DFT results

GaN (gallium(III) nitride), Ga-site Pd, charge -1, spin 1, about Cs symmetry, nucleus: Ga with 4 N at 1.95 to 1.96 Å, 5.13 Å from the atom with the most spin
functional: DD-PBE0 on HSE06 geometries
⁶⁹Ga quadrupole coupling constant: 0.44 MHz
atomic spin population (Voronoi partitioning): 0.003 electrons

beta-Ga2O3 (C2/m), Os on Ga's site, charge +2, spin 3/2, on the Ga site with 6 O at a mean 2.00 Å, about Cs symmetry, nucleus: Ga with 4 O at 1.82 to 1.92 Å, 3.39 Å from the atom with the most spin
functional: DD-PBE0 on HSE06 geometries
⁶⁹Ga quadrupole coupling constant: 27.3 MHz
atomic spin population (Voronoi partitioning): 0.005 electrons